Computed values

r2SCAN meta-GGA gives silver substituting for aluminum at the Σ5 (310)[001] symmetric tilt grain boundary in θ-CuAl₂ (substituting on the most compressed Al site, one solute atom per 0.91 nm²) (remark: not checked against measurements) a segregation energy from a substitutional site in bulk CuAl2 (negative if bound) of 0.04 eV.